binary-encounter-Bethe (BEB) theory on Hartree-Fock orbitals with an ωB97M-V threshold predicts that gaseous Si(OMe)3(dmae) (name: (2-dimethylaminoethoxy)trimethoxysilane) (remark: this method missed its lab check) has a peak total electron-impact ionization cross section of 28.8 Å².
HSE06 on r²SCAN+rVV10 geometries gives Ge-Sn co-doped m-ZrO2 (P21/c), 6.25 cat% Ge and 6.25 cat% Sn (fully relaxed, single Zr28Ge2Sn2O64 SQS) (remark: not checked against measurements) an energy relative to the polar Pca21 phase of -45.3 meV per formula unit.
B3LYP-D4/C-PCM predicts that the second transition state for aqueous HF2⁻ cleaving the Si-Si bond of the Si model cluster Si(OH)3-SiH2F (3 further explicit waters, etchant at 1 mol/L, associative path; at this point: Si-Si breaks) has a Si-Si distance (bond to the leaving group) of 3.145 Å and a magnitude of the imaginary frequency of 125 cm-1.
RPBE ΔSCF on r²SCAN+rVV10 geometries gives an I atom (bonded to 2 Ni of the surface) of reacted HfI4 (split into HfI2 (on Ni and Si), I (on Ni) and I (on Si)) on bare NiSi (010) substrate (Pnma axes, b < a, c) (at a coverage of 0.89/nm²) (remark: not checked against measurements; the thin slab distorts; the surface is metastable, as it has a lower form; other products may be lower) a core-level I 3d5/2 binding-energy shift (relative to I bonded to Hf in gaseous HfI4, after adding the adsorbate-free surface's work function) of -2.71 eV.
rev-vdW-DF2//r²SCAN+rVV10 gives the reaction H(g) + CH3* → CH2* + H2(g) (abstraction by a radical) at a surface C atom on otherwise H-covered diamond(110) (a neighbouring C bears H, 1.07 nm² cell) (remark: r2SCAN+rVV10 missed its lab check on barriers) an activation barrier (from the adsorbed state) of 0.09 eV, a transition-state energy (relative to the separated reactants) of -0.12 eV, a reverse barrier (from the adsorbed products) of 0.57 eV and an overall barrier (largest rise from any state to a later one, desorption included) of 0.09 eV.
r2SCAN predicts that vacancy-assisted gold migration in molybdenum monocarbide (space group #187) (occupying the Mo lattice site, associated with a missing Mo atom) (remark: not checked against measurements) has a solute-vacancy binding energy (positive if they attract) of 1.14 eV.
r2SCAN predicts that an O atom (bonded to 1 Ga and 2 Zn; 3.09 Å from the defect) at an O vacancy holding one H (charge -1; as H on metal; the missing O was bonded to 2 Ga and 1 Zn; nearest metals Ga at 1.4 Å, Ga at 1.8 Å, Zn at 2.8 Å, Ga at 3.2 Å and Ga at 3.3 Å) in non-crystalline Ga-Zn oxide of metal composition Ga:Zn = 5:1 (remark: not checked against measurements; a learned potential made the glass; metals trap two of the electrons; without the cell's charged background, about 0.2 eV higher per unit of positive charge; with the core hole its sign may differ) has an initial-state O 1s binding-energy shift (relative to its element's mean in the defect-free film) of -0.39 eV and an initial-state O 1s binding-energy shift (relative to the same atom without the defect) of 0.12 eV.
r²SCAN+rVV10 predicts that zinc and germanium co-doped zinc blende AlN, 16.7 at.% Zn and 16.7 at.% Ge on the cation sublattice (fully relaxed, single Al32Zn8Ge8N48 SQS) has an effective coordination number of Al of 3.9, a mean bond length of Al of 1.886 Å, an effective coordination number of Ge of 4.0, a mean bond length of Ge of 1.873 Å, an effective coordination number of Zn of 3.9 and a mean bond length of Zn of 2.013 Å.
LAK on r²SCAN geometries predicts that an O atom (bonded to 2 In and 2 Ga; to 2 Ga and 1 Zn without the defect; 2.22 Å from the defect) at an O vacancy with one H 3.3 Å away (charge -1; as H on metal; the missing O was bonded to 2 Ga and 1 Zn; the metals nearest to the vacant site are Ga at 1.6 Å, In at 2.0 Å, Ga at 2.2 Å, Zn at 3.3 Å and In at 3.7 Å) in amorphous In-Ga-Zn-O (In:Ga:Zn = 10:1:1) (remark: such values missed their lab check; a learned potential made the glass; it may ionize in a larger cell; metals trap two of the electrons, and in HSE06 such forms are almost never as stable as charge +1; includes a lasting rearrangement of the glass) has a quadrupole coupling C_Q of ¹⁷O of 3.77 MHz.
r²SCAN ΔSCF on r²SCAN+rVV10 geometries predicts that an O atom (bonded to H and O, and to Hf of the surface; donating an H bond to F; one of 2 alike) of intact adsorbed H2O2 on amorphous HfO2 with 6.7 F atoms/nm² (at a coverage of 0.84/nm²) (remark: not checked against measurements; one small patch, and a learned potential made the glass; the surface is metastable, as it has a lower form; a bond of the surface opens; less sure, as electrons probably drifted into a level that the hole pulls down) has a core-level O 1s binding-energy shift (relative to O bonded to H and O in gaseous H2O2) of -0.15 eV and a final-state (screening) part of the O 1s shift (relative to O bonded to H and O in gaseous H2O2) of -2.33 eV.
r²SCAN with half a core hole predicts that the O atom (of those within 4 Å) whose 1s level changes most at an O vacancy (charge 0) in amorphous Ga-Zn oxide (Ga:Zn = 1:5) (remark: such values missed their lab check; a learned potential made the glass; some sites include a lasting rearrangement of the glass) has an onset of the O K-edge absorption (where the cross-section reaches 0.25 Mb, with 1 eV broadening, calibrated to ZnO's measured peak, mean over 28 sites) of 531.73 eV, an onset of the O K-edge absorption (where the cross-section reaches 0.25 Mb, with 1 eV broadening, calibrated to ZnO's measured peak, lowest of 28 sites) of 530.86 eV, an onset of the O K-edge absorption (where the cross-section reaches 0.25 Mb, with 1 eV broadening, calibrated to ZnO's measured peak, highest of 28 sites) of 532.63 eV, a scatter (1σ) of the onset of the O K-edge absorption (over 28 sites) of 0.45 eV, an onset of the O K-edge absorption (where the cross-section reaches 0.25 Mb, with 1 eV broadening, calibrated to ZnO's measured peak, mean over the 8 sites where it's bonded to 1 Ga and 2 Zn) of 531.71 eV and an onset of the O K-edge absorption (where the cross-section reaches 0.25 Mb, with 1 eV broadening, calibrated to ZnO's measured peak, mean over the 6 sites where it's bonded to 1 Ga and 3 Zn) of 532.14 eV.
PBEsol gives the band of the C-C stretch of CH bonded to two C and Pt (mixed with the bend of CH bonded to two C and Pt; the 2nd highest in wavenumber of 3 such; 2 modes per cell) at the reacting site after the step Pt(MeCp)Me3 → Pt(MeCp)Me2* + Me* on Ru(0001), with a quarter layer of O in hcp hollows (2×2) (1.0 nm² cell) (remark: not checked against measurements; the product may have lower forms) an infrared intensity (per cell, field normal to the surface) of 0.3 km/mol.
CCSD(T)//ωB97X-D3(BJ) predicts that the gas-phase insertion SiH(CH3)3 + SiF2 → CH3SiH(CH3)SiF2CH3 has a reaction enthalpy at 298 K of -132.9 kJ/mol.
rev-vdW-DF2 predicts that the band of the scissor of CH2 bonded to C and Ir (2 modes per cell) at the reacting site after the step ZnEt* → Zn* + Et* (earlier: ZnEt2 dissociates at its bond to Et) on clean Ir(111) (A_cell = 1.0 nm²) (remark: not checked against measurements; the product may have lower forms) has an infrared intensity (per cell, field normal to the surface) of 1.9 km/mol.
r2SCAN gives a nitrogen–sodium defect pair (N_O–Na_Zn) in B4 zinc monoxide (charge +4, C1 symmetry, local vibrational mode: the 2nd highest of 5 found about its light atoms, mainly a stretch of O-N) (remark: its lab check passed, but had no case like this; further local modes may be missing) a harmonic wavenumber of 1250 cm-1, a harmonic wavenumber (¹⁵N in place of ¹⁴N at the defect's N) of 1224 cm-1 and a harmonic wavenumber (¹⁸O in place of ¹⁶O at an O 1.27 Å from the defect's N) of 1226 cm-1.
PBEsol on HSE06 geometries gives a nitrogen–tin defect pair (N_O–Sn_In) in cubic indium sesquioxide (+1 charge state, spin-1/2, at the In site with 6 O neighbors at an average distance of 2.18 Å, near-C1 symmetry) a net spin on all the In atoms of 0.01 electrons, a net spin on all the N atoms of 0.71 electrons, a net spin on all the O atoms of 0.29 electrons and a net spin on all the Sn atoms of -0.01 electrons.
r2SCAN gives a Ga atom (bonded to 4 O; 3.86 Å from the defect) at an O vacancy with one H 3.4 Å away (charge -1; as H on metal; the missing O was bonded to 2 In, 1 Ga and 1 Zn; the metals nearest to the vacant site are In at 1.5 Å, In at 1.8 Å, In at 2.6 Å, In at 2.8 Å and Ga at 3.4 Å) in amorphous In-Ga-Zn-O (In:Ga:Zn = 2:3:1) (remark: not checked against measurements; a learned potential made the glass; metals trap two of the electrons, and in HSE06 such forms are almost never as stable as charge +1; without the cell's charged background, about 0.2 eV higher per unit of positive charge; with the core hole its sign may differ) an initial-state Ga 1s binding-energy shift (relative to its element's mean in the defect-free film) of -0.17 eV and an initial-state Ga 1s binding-energy shift (relative to the same atom without the defect) of 0.15 eV.
HSE06 gives interstitial H near the interface of SiO2 on relaxed Si0.25Ge0.75(001) (interface 2, 1.8 Å into the Si0.25Ge0.75, charge-dependent bonding: 1 Ge + 1 Si (q = +1), 1 Si (q = -1)) (remark: one site in one model) a net spin moment (charge state +1) of 0.00 μB, a length of the H atom's shortest bond, to Si (charge state +1) of 1.626 Å and an intrinsic atomic orbital (IAO) charge of the H atom (charge state +1) of -0.13 e.
PBEsol on r²SCAN+rVV10 geometries predicts that (001)-oriented polar orthorhombic Hf0.5Zr0.5O2 (space group Pca2_1) between short-circuited titanium-terminated TiN(111) electrodes (thickness 8 cation planes, ordered alloy, rock-salt TiN strained to the film's in-plane lattice, abrupt single-domain, P relative to the cubic fluorite reference, top interface reduced by 1/6 O per outermost cation, P oriented toward the top interface) (remark: not checked against measurements; a band edge is near the Fermi level in r2SCAN+rVV10, so carriers may spill into the film; electrons in the film probably pin an interface's barrier; the reference film became distorted at an interface) has a shift of the top interface's electron barrier from the stoichiometric interface's of -0.03 eV.
LDA predicts that polar orthorhombic (Pca21) ZrO2 with Ca on 3.12% of the cation sites and Nb on 6.25% of the cation sites (cell relaxed to zero stress, single Zr29Nb2CaO64 SQS, all units switched together via the tetragonal structure) (remark: not checked against measurements) has an energy of the reversed state relative to the start, with the dopants left in place of -2.9 meV per formula unit and a spontaneous polarization (half the charge switched along c) of 56.8 μC/cm².
HSE06 on r²SCAN geometries predicts that an In atom (bonded to 5 O at 2.04 to 2.19 Å) in amorphous In-Ga-Zn-O (In:Ga:Zn = 1:2:1) (non-defective cell, melt-quench realization 8) (remark: such values missed their lab check, which had only other elements; a learned potential made the glass) has a quadrupole coupling C_Q of ¹¹⁵In of 302 MHz.
r2SCAN gives a Ga dangling bond with two As and one O back-bond near the Al2O3/cation-terminated In0.5Ga0.5As(001) interface (0.5 Å into the In0.5Ga0.5As from interface 1, the upper cation-terminated (001) face of In0.5Ga0.5As against Al2O3, total charge 0, reaction: among the atoms of Ga-H + HCl, a step that breaks Cl-H and forms In-Cl, Al-O and H-H) (remark: one path at one site in one model; a more direct path may be much lower; the H2 is bound to the site; the start is hardly a minimum; the products have a lower arrangement; only H's modes are counted, with one too many at the saddle; not checked against measurements) a zero-point correction to the forward barrier (with hydrogen) of 0.002 eV, a zero-point correction to the forward barrier (with deuterium) of 0.001 eV, a zero-point correction to the reverse barrier (with hydrogen) of -0.036 eV, a zero-point correction to the reverse barrier (with deuterium) of -0.025 eV, a zero-point correction to the reaction energy (with hydrogen) of 0.038 eV and a zero-point correction to the reaction energy (with deuterium) of 0.027 eV.
r²SCAN-D4//rev-vdW-DF2 predicts that the sublimation 1/3 Sn3(Me)6S3(s) → SnC2H6S(g) (molecular solid, space group: P21/c, formula units per primitive cell: 8) (remark: the same calculation in rev-vdW-DF2 missed its lab check on differences between like compounds) has a sublimation enthalpy at 298 K of 210.2 kJ/mol.
PBEsol gives the band of the Si-H stretch of SiH2 bonded to N and O (the lower in wavenumber of 2 such; one mode per cell) at the reacting site before the step O-SiH2(NEt2)* + H2O → O-SiH2(OH)* + HNEt2 (earlier: SiH2(NEt2)2 binds at O-H and loses NEt2 as HNEt2) on amorphous InGaZnO4 with a surface OH density of 6.9 nm⁻² (A_cell = 1.2 nm²) (remark: not checked against measurements; one small patch, and a learned potential made the glass) an infrared intensity (per cell, field normal to the surface) of 39 km/mol.
HISS + one-dimensional multiphonon theory with HSE06 coupling gives C on Si's site next to interstitial F in 4H-SiC (space group P63mc) (on the hexagonal site of Si, net spin 1 μB at charge 0 and 0 μB at charge -1, in a metastable form at charge -1) (remark: one charge is never the lowest (negative U); the pair isn't bound at some charges; from an extrapolated curve; other routes probably dominate; such values missed their lab check badly, and real capture can be far faster) a direct multiphonon capture cross-section at 300 K (hole capture at charge -1) of 2.3e-23 cm².
DD-PBE0 on HSE06 geometries gives a fluorine–tungsten defect pair (F_O–W_Hf) in ordered Hf0.5Zr0.5O2 (space group #7) (polar orthorhombic phase, Hf and Zr in alternate (001) planes, charge 0, spin 3/2, on the O site with 2 Hf and 1 Zr at a mean 2.11 Å, about C1 symmetry, nucleus: Zr with 7 O at 2.04 to 2.25 Å, 3.35 Å from the atom with the most spin) (remark: hardly checked against measurements for such a metal; the isotropic part is numerically unsure by about 3 MHz; the isotropic part lacks core polarization) an isotropic ⁹¹Zr hyperfine coupling a of -6.40 MHz.
HSE06 ΔSCF on r²SCAN+rVV10 geometries predicts that a C atom (in C10H28GeO2SbSi2; bonded to 3 H and Si; one of 6 alike) of the adsorbed product of the step O-Ge(OEt)3* + Sb(SiMe3)3 → O-Ge(OEt)2(Sb(SiMe3)2)* + SiMe3(OEt) (earlier: Ge(OEt)4 binds at O-H and loses OEt as EtOH) on α-cristobalite SiO2(101) with 4.9 single silanols per nm² (coverage 0.61 per nm²) (remark: not checked against measurements; the product may have lower forms; less sure, as electrons probably drifted into a level that the hole pulls down) has a core-level C 1s binding-energy shift (relative to C bonded to 3 H and Si in gaseous Sb(SiMe3)3) of 0.15 eV.
RPBE//r²SCAN+rVV10 gives the etch step *RuF + *F → RuF2(g) (the Ru is an adatom, and takes F from the terrace) on (110) RuAl with 1.0 F nm⁻² on its terrace (A = 1.00 nm² per surface cell) (remark: not checked against measurements; its electronic state is in doubt; r2SCAN+rVV10's magnetism here may be an artefact; the open-shell product is less sure) a reaction energy (to the separated products) of 3.55 eV and a desorption energy of the gaseous product (from its lowest adsorbed form found) of 3.40 eV.
RPBE on rev-vdW-DF2 geometries predicts that single Ga atom on freestanding monolayer 1H-TaS2 with an O_S substitutional defect in the upper face (remark: not checked against measurements) has a barrier to pass through the sheet from where it lands (from above) of 4.28 eV and a barrier to pass through the sheet from where it lands (from below) of 4.33 eV.
optB88-vdW//rev-vdW-DF2 gives the surface reaction Hf(NH)I3_ads → HfNI3_ads + H_ads on HfN(100), Hf/N termination (remark: the same calculation in rev-vdW-DF2 missed its lab check) an activation barrier from the adsorbed reactant of 1.76 eV.
r²SCAN on r²SCAN+rVV10 geometries gives a surface O atom (bonded to 2 Ga, and to Al of the adsorbate; level with the adsorbate-free surface's top heavy atom) beside reacted AlEt3 (split into C4H10Al (on Ga and O) and C2H5 (on Ga)) on bare β-Ga2O3 (010) surface (at a coverage of 0.73/nm²) (remark: the surface is metastable, as it has a lower form; other products may be lower) a Bader charge of O (ground state) of -1.44 e and a Bader charge of O (with the core hole, counting its charge) of -0.86 e.
r2SCAN gives interstitial O near the interface of amorphous HfO2 on amorphous In2O3 (2.3 Å into the amorphous In2O3 from interface 2, bonded to 1 In + 1 O at charge +2, bonded to 3 In at charge -2, Fermi level at the VBM of amorphous In2O3, against O2 molecules) (remark: one site in one model; the defect moves or rebonds away from this site; not converged with the cell's size; its depth differs with its charge; not checked against measurements) a formation energy (charge -1) of 2.31 eV and a formation energy (charge -2) of 3.45 eV.